First-principles data

[HISS] trigonal SnPd2Se3(0001) surface (P-3m1), film 5.0 angstroms in thickness (remark: doubtful: it includes the strain energy of another functional's geometry): surface energy γ = 0.4 J/m^2
[DFT (r2SCAN)] tetragonal NbNiGe2 (P4/nmm), neutral point defect V_Ge (4-fold site), 32-site supercell (remark: doubtful): total magnetic moment per cell = 2.691 Bohr magnetons
[r2SCAN+SOC] WRh2Cu (I4/mmm), (100) surface, 7.7 Å film: WF = 4.9 eV
[DFT (PBEsol)] monoclinic Zr3ScY2N6 (C2/m), neutral point defect N_i, relative to the pure elements, supercell of 36 atoms: E_form = 2.6 eV
[r2SCAN+D3(BJ)-ATM] orthorhombic LiCs2PO4 (Cmc21), point defect Mg_Li, 1/4 substitution (remark: doubtful: it includes the strain energy of another functional's geometry): energy of substitution = 1.9 eV
[HISS] orthorhombic ZnHg2O3(100) surface (Cmc21), film 15.8 angstroms in thickness: VBM depth below vacuum = 6.3 eV
[N12] Sc3CoAu2 (P4/mmm), Zn substituting for Au, 25% Zn (remark: doubtful): total magnetic moment per cell = 0.809 Bohr magnetons
[mBJ] monoclinic Al5InP5Sb (Cm), neutral point defect Sb_Al (site 4 of 5), 36-site supercell: calculated widest band gap in the vicinity of the Fermi level = 0.780 eV, calculated ε(lowest unoccupied) − ε(highest occupied) = 0.780 eV
[hybrid DFT (HSE06)] orthorhombic ZnBeS2 (Pna21), neutral point defect Cu_i, 32-site supercell: calculated widest band gap in the vicinity of the Fermi level = 3.503 eV, calculated ε(lowest unoccupied) − ε(highest occupied) = 0.000 eV
[DFT-LDA] monoclinic Sn3Si13 (Cm), point defect Co_Si (site 5 of 13), 1/26 substitution (remark: doubtful: it includes the strain energy of another functional's geometry): energy of substitution = 1.1 eV
[r2SCAN+SOC] monoclinic Al8Mo3 (C2/m): E_f = -0.4 eV per atom
[HSEsol] tetragonal Ni3Ta2(100) surface (P4/nmm), film 9.4 angstroms in thickness: WF = 4.3 eV